Simulation summary

## indium lead telluride (InPb4Te5) [I4/mmm, #139], (100) surface, 9.0 Å film
DFT-PBEsol results
workfunction: 4.06 eV

## LaAgAl3 intermetallic [I4mm, #107], (100) surface, 6.6 Å film
r²SCAN+SOC results
workfunction: 3.74 eV

## hafnium titanium carbide (Hf2TiC3) [Immm, #71], (001) surface, 4.8 Å film
DFT-PBE results
workfunction: 3.05 eV

## Fe3Co2Al intermetallic [P4/mmm, #123], (110) surface, 3.9 Å film
DFT-PBE results
workfunction: 4.47 eV